Computed values

| crystal | symmetry | case | method | DOS near EF (about ±0.4 eV) [states/eV per atom] |
|---|---|---|---|---|
| La₂Pd₃CuAl₄ | P4̄m2, tetragonal | neutral Al on the Pd site (Al_Pd) (4-fold site), 30-atom simulation cell | HSE06 | 0.540 |